| formula | space group | case | functional | remark | ionization energy [eV] |
|---|---|---|---|---|---|
| Cu3SbSe3 | Pnma | (210) surface | DFT (r2SCAN) | - | 4.81 |
| cubic antiperovskite Mg3SbN(100) surface | - | - | DFT (r2SCAN) | - | 4.82 |
| orthorhombic Cu2CdGeSe2S2(010) surface | Pmn2_1 | - | DFT (r2SCAN) | - | 5.20 |
| hexagonal Ba4Nb2O9(0001) surface | P6_3/m | - | DFT (r2SCAN) | - | 3.40 |
| RbK2TbV2O8 | P-3m1 | (0001) surface | DFT (r2SCAN) | 4f levels left out | 6.18 |
| triclinic erbium selenite(111) surface | P-1 | - | DFT (r2SCAN) | 4f levels left out | 7.21 |
| trigonal La2SbH3(01-11) surface | P-3m1 | - | DFT (r2SCAN) | - | 4.10 |
| defect chalcopyrite mercury thiogallate(100) surface | I-4 | - | DFT (r2SCAN) | - | 6.59 |
| trigonal BaZn2As2(01-11) surface | P-3m1 | - | DFT (r2SCAN) | - | 3.56 |
| Tl5Nb2S4Br9 | Immm | (110) surface | r2SCAN+rVV10 | - | 5.35 |
| cubic ordered Cu3Ta0.5Nb0.5Se4(100) surface | F-43m | - | DFT (r2SCAN) | - | 4.72 |
| monoclinic K3GaS3(012) surface | P2_1/c | - | DFT (r2SCAN) | - | 3.99 |